Calculated properties

TaPb2FeO6 (Pmna)
functional: DFT-LDA
remark: not the ground state; doubtful: it includes the strain energy of another functional's geometry
formation energy: -2.16 eV/atom

NbTaP2 (Cm)
functional: DFT (PBEsol)
formation energy: -1.07 eV/atom

Sr6SiGeO2 (Pmma), Pmma site ordering, fraction of unlike pairs = 33%
functional: PBE+D3
remark: doubtful: it includes the strain energy of another functional's geometry
formation energy: -1.41 eV/atom

WReP4 (Cm)
functional: r2SCAN meta-GGA
remark: doubtful: it includes the strain energy of another functional's geometry
formation energy: -0.34 eV/atom

PdNi2Co3 (P-3m1)
functional: SevenNet-l3i5 (machine-learned potential)
formation energy: 0.01 eV/atom

Al2TeSe (R3m)
functional: PET-MAD-S 1.6+D3(BJ) (machine-learned potential)
formation energy: -0.59 eV/atom

SnAgLi2 (F-43m)
functional: DFT (PBE)
formation energy: -0.38 eV/atom

InSb3S6 (R3m)
functional: vdW-DF-C09
formation energy: -0.52 eV/atom

Zn5S4Se (R3m)
functional: PET-MAD-S 1.6 (machine-learned potential)
formation energy: -0.99 eV/atom

Hf3Se2Te4 (P3m1)
functional: DFT-LDA
remark: doubtful: it includes the strain energy of another functional's geometry
formation energy: -0.98 eV/atom

VLiCsO3 (Cmcm)
functional: PBE+U
formation energy: -2.36 eV/atom

HfNbSTe3 (P3m1)
functional: rev-vdW-DF2
formation energy: -0.77 eV/atom